Crystal, Space group, Case, Theory, Separation of the tungsten–carbon neighbours most extended by the load at 0% applied tensile strain [Å], Separation of the tungsten–carbon neighbours most extended by the load at 1% applied tensile strain [Å], Separation of the tungsten–carbon neighbours most extended by the load at 2.5% applied tensile strain [Å], Separation of the tungsten–carbon neighbours most extended by the load at 5% applied tensile strain [Å], Separation of the tungsten–carbon neighbours most extended by the load at 7.5% applied tensile strain [Å], Separation of the tungsten–carbon neighbours most extended by the load at 10% applied tensile strain [Å]
tungsten carbide, P-6m2, "WC prototype, tensile loading in the [2-1-10] direction at a fixed negative pressure of magnitude 2 GPa, other stresses relaxed, stress and strain referenced to the hydrostatic state", DFT-r2SCAN, 2.203, 2.209, 2.218, 2.235, 2.254, 2.274